r²SCAN with independent particles and HSE06's gap, at 633 nm gives smirnite (Bi2O2(TeO3)) (gap: HSE06, wavelength: 633, thickness: 500) a n at 633 nm (for ħω < direct Eg) of 2.255 and a birefringence at 633 nm (if below the direct band gap) of 0.059.